Calculated properties

RPBE-D3//r2SCAN+rVV10 gives BCl3 on amorphous SiO2 with 2.1 trimethylsiloxy (OSiMe3) and 2.1 OH groups per nm² (coverage 0.69 per nm², reacted: split into BCH3Cl2 (with CH3 from the surface, unbound) and Cl (on Si), 1 B-Cl bond opened) (remark: not checked against measurements; one small patch, and a learned potential made the glass; the surface is metastable, as it has a lower form; other products may be lower) a reaction energy for chemisorption from the gas, with reaction at the surface (negative = exothermic) of -0.90 eV.

r2SCAN predicts that an O atom (bonded to 2 In, 1 Ga and 1 Zn; to 3 In, 1 Ga and 1 Zn without the defect; 3.96 Å from the defect) at an O vacancy holding one H (charge -1; as H on metal; the missing O was bonded to 1 In, 1 Ga and 2 Zn; nearest metals Ga at 1.7 Å, Zn at 2.0 Å, Zn at 2.4 Å, In at 3.1 Å and Ga at 3.2 Å) in amorphous InGaZnO4 (remark: not checked against measurements; a learned potential made the glass; it may ionize in a larger cell; metals trap two of the electrons, and in HSE06 such forms are almost never as stable as charge +1; without the cell's charged background, about 0.2 eV higher per unit of positive charge; with the core hole its sign may differ) has an initial-state contribution to the O 1s binding energy shift from the average over O atoms in the defect-free film of -0.31 eV and an initial-state O 1s core-level binding energy shift relative to the same atom in the defect-free structure of -0.40 eV.

transition-state theory on rev-vdW-DF2//r2SCAN+rVV10 gives HfCl4 adsorbed on a full inhibitor layer of ethanol (bound by EtOH + OH* → C2H5O* + H2O; 5.9 per nm²) on amorphous HfO2 with 6.7 OH per 100 Å² of surface (lateral cell area 1.19 nm², under 10 Pa of gas) (remark: not checked against measurements; one patch of a glass that a learned potential made; with estimated vibrations) a log₁₀ of the equilibrium fractional surface coverage of the undissociated molecule at 250 °C, reactions excluded of -8.8.

RPBE//rev-vdW-DF2 predicts that the loss of one F atom from adsorbed SiFCH3 to the Ru(0001) surface, leaving SiCH3* and F* (remark: not checked against measurements) has a reaction energy with each species adsorbed separately of 0.57 eV.